DFT results

Nb₅Mo₃ (P4/mmm, No. 123); SevenNet-0 (machine-learned potential); heat of formation: -0.18 eV/atom
Pt₂Sn₅ (R3̄m, No. 166); OFR2; theoretical energy gap: 0.00 eV
CuMn₂S₄ (Fd3̄m, No. 227); LDA; density of states N(E) averaged over approximately E_F ± 0.4 eV: 0.516 states/eV per atom; degree of spin polarisation around E_F: -47.87 %; maximum atom-resolved spin moment: 2.289 μB
Ti₃MoRh₂(110) (P4/mmm, No. 123), film thickness 8.8 Å; r²SCAN; E_vac − E_F: 4.32 eV
Cd₃S₂Se (Fdd2, No. 43); r2SCAN+D4; heat of formation: -0.82 eV/atom
CaPtP(112̄0) (P6̄m2, No. 187), film thickness 4.0 Å; r²SCAN; E_surf: 1.18 J/m²
La₄Ni₃Sb₈ (P4̄m2, No. 115); PBEsol+DMFT; largest lasting magnetic moment of any d shell in the paramagnetic regime: 0.075 μB; maximum equal-time d-shell moment: 0.989 μB
AuInTe₂ (Pbcn, No. 60); rev-vdW-DF2; theoretical largest E_g near the Fermi energy: 1.094 eV; theoretical gap between the highest occupied and lowest unoccupied levels: 1.094 eV
Mg3Y3Pt2Al (P-62m), (10-10) surface, 12.9 Å film; HSE; theoretical energy gap: 0.00 eV
ordered GaSe₀.₃₇₅S₀.₆₂₅ (P1, No. 1), neutral S antisite on the Se site (SSe) (site 1 of 3), supercell size: 32 atoms; r2SCAN+D3(BJ); average displacement of first-nearest-neighbor atoms away from the defect site: -0.030 Å; largest displacement of a host atom: 0.032 Å
Hf₄ZrRh (P4/mmm, No. 123), substitutional Y on the Hf site (YHf) (12-fold site), Y doping level: 6.25%; r²SCAN; density of states N(E) averaged over approximately E_F ± 0.4 eV: 1.014 states/eV per atom
Sr2ZnGa3Al4 (P-4m2), Hg substituting for Ga (4-fold site), 1 in 12; PET-OMAD-S (machine-learned potential); substitution energy E_sub: 0.06 eV
Y₂C₃N₆ (R3̄c, No. 167), substitutional Sr on the Y site (SrY), substituted fraction x = 1/8; r²SCAN; total magnetic moment per cell: 1 μB; maximum atom-resolved spin moment: 0.051 μB
PbSnS₂ (C2/m, No. 12), neutral missing Sn atom (VSn) (site 3 of 3), supercell size: 48 atoms; SCAN (remark: doubtful: the cells may differ in a second way, such as a distortion that only some of them made, so their differences needn't come from the stated change); theoretical largest E_g near the Fermi energy: 0.206 eV; theoretical gap between the highest occupied and lowest unoccupied levels: 0.000 eV; vs lab value: undoped PbSnS2 (Pnma): optical gap = 1.05 eV
silver sesquioxide (Ag₂O₃) (Fdd2, No. 43), (110)-oriented surface, film thickness 16.2 Å; HSE; theoretical energy gap: 0.90 eV
Ca2BiSb (R3m), (11-20) surface, 9.8 Å film; PET-OMat-S (machine-learned potential); E_surf: 0.60 J/m²
Cs2AgNbS4 (P-1), Pb substituting for Ag, 1 in 4; MS0; total magnetic moment per cell: 1.001 μB; maximum atom-resolved spin moment: 0.258 μB
WSTe (Imm2, No. 44); HSE06+D3(BJ); theoretical minimum direct band gap: 1.572 eV; direction-averaged hole mass m_h (harmonic mean): 1.018 m_0
W₇Co₆(101̄1) (R3̄m, No. 166), film thickness 4.1 Å; r²SCAN; E_vac − E_F: 4.60 eV
K₃BiAs₆Se₁₂ (P3̄, No. 147), neutral H interstitial defect (Hᵢ), supercell size: 44 atoms; GGA-PBEsol (remark: doubtful: the moment doesn't fit the electron count, so bands are partly filled on this k-mesh); total magnetic moment per cell: 0.510 μB; maximum atom-resolved spin moment: 0.063 μB
Ba5LaO6 (C2/m), neutral Ba vacancy (site 1 of 3), 36-atom cell; r²SCAN; average displacement of first-nearest-neighbor atoms away from the defect site: 0.246 Å; largest displacement of a host atom: 0.293 Å
VCoSi(112̄0) (P6₃mc, No. 186), film thickness 7.7 Å; r²SCAN; E_vac − E_F: 4.80 eV
Cs₂LiFeCl₆(110) (Fm3̄m, No. 225), film thickness 14.1 Å; r2SCAN+rVV10 (remark: not the ground state); electron affinity (EA): 5.53 eV
WMoS₂Te₂, substitutional As on the S site (AsS) (next to 1 Mo and 2 W) in a sheet, substituted fraction x = 1/12; HISS; total magnetic moment per cell: 1 μB
Bi₆Cu₂SiGeSe₁₄ (P3, No. 143); HSE (remark: doubtful: it includes the strain energy of another functional's geometry); mixing energy relative to Bi₃CuSiSe₇ and Bi₃CuGeSe₇ in the P63 structure: 0.163 meV atom⁻¹
rubidium metaarsenite (RbAsO₂) (Pbcm, No. 57), neutral missing As atom (VAs), pure-element reservoirs, 32-atom supercell; PET-OMat-S (machine-learned potential); E_f: 5.77 eV
Au7AgGa2Sb2 (I4/mmm), neutral Au vacancy (10-fold site), 24-atom cell, from the pure elements; OFR2 (remark: doubtful: it includes the strain energy of another functional's geometry); E_f: 0.76 eV
CaPd₂Sn, (100) thin film, ~8 Å thick, indexed on the ordered crystal's axes; HISS; E_vac − E_F: 3.49 eV
CsMgAgS₂ (Cmme, No. 67); r²SCAN; mean atomic volume: 27.6 Å3/atom
In₂Al₃P₃As₂(010) (Imm2, No. 44), film thickness 8.1 Å; r2SCAN+D3(BJ)-ATM; electron affinity (EA): 4.13 eV
Ni₃Se₄O₁₀Cl₂ (C2/m, No. 12); MACE-MPA-0 (machine-learned potential) (remark: not the ground state); bulk elastic modulus: 43 GPa
Ga₂Al₂P₃Sb (Pm, No. 6), substitutional Hg on the Ga site (HgGa) (next to 3 P and 1 Sb), substituted fraction x = 1/8; SCAN; theoretical largest E_g near the Fermi energy: 0.648 eV; theoretical gap between the highest occupied and lowest unoccupied levels: 0.000 eV